We ran GGA-PBEsol on the neutral point defect Ti(i) in cubic TiMg6O8 (No. 225) (30-site supercell) and found that its total spin magnetic moment of the cell is 2 μB and its maximum atom-resolved spin moment is 0.701 μB.
We ran r2SCAN meta-GGA on the point defect Al(Si) in hexagonal CuYSi (No. 194) (substitution level 1/8) and found that its substitutional energy is 1.11 eV.
When the point defect Ga(In) (site 2 of 2) in tetragonal AlIn3Sb4 (No. 121) (substitution level 1/12) is calculated with HISS, the calculated largest energy gap near the Fermi level is 1.230 eV and the calculated energy separation between the highest filled and lowest empty states is 1.230 eV.
When NbVCo2 (P4/mmm) is calculated with HISS, the magnetization M is 0.87 Bohr magnetons per atom.
We ran r2SCAN meta-GGA on the neutral point defect Vac(Mn) in tetragonal MnCs3H5 (No. 140) (36-site supercell) (remark: doubtful: the moment doesn't fit the electron count, so bands are partly filled on this k-mesh) and found that its total spin magnetic moment of the cell is 14.51 μB and its maximum atom-resolved spin moment is 3.694 μB.
We ran GGA-PBEsol on tetragonal Sn2Ni4Sr (101) (No. 140) (5.5 Å thick film) and found that its surface energy per unit area is 1.28 J/m^2.
We ran HISS+SOC on orthorhombic CuPd2La2 (100) (No. 71) (6.8 Å thick film) and found that its work function is 3.02 eV.
When Se substituting for Te in Na3TeF (R-3m) (1 in 7) is calculated with GGA-PBEsol, the substitutional energy is -0.26 eV.
When the point defect Bi(Te) (site 1 of 2) in monoclinic Cd7S2Se3Te2 (No. 8) (substitution level 1/6) is calculated with DFT-LDA, the calculated energy separation between the highest filled and lowest empty states is 0.000 eV.
We ran GGA-PBEsol on rhombohedral Al2InBAs4 (No. 160) and found that its B0 is 73 GPa.
When the (010) surface of NaHgSe (C2/m) (5.4 Å film) is calculated with GGA-PBEsol, the ionization potential (IP) is 4.71 eV.
When the point defect Bi(Sn) in tetragonal Sn2Ni4Ca (No. 140) (substitution level 1/8) is calculated with HSE06 hybrid DFT, the density of states within about 0.4 eV of the Fermi energy is 0.398 states/eV per atom.
We ran HISS on the point defect Pt(Y) in CrB-type YSi (x_Pt = 6.25%) and found that its density of states within about 0.4 eV of the Fermi energy is 0.400 states/eV per atom.
When Ag substituting for Hg in HgZn2S2Se (P3m1) (1 in 4) is calculated with GGA-PBEsol (remark: doubtful: the moment doesn't fit the electron count, so bands are partly filled on this k-mesh), the total spin magnetic moment of the cell is 0.553 μB and the maximum atom-resolved spin moment is 0.081 μB.
We ran r2SCAN+D3(BJ) on Sn4TeS7 (Fmm2) and found that its ΔHf is -0.44 eV atom⁻¹.
We ran PET-OMAD-S (machine-learned potential) on monoclinic WGeAs (No. 12) and found that its volume is 16.6 A^3/atom.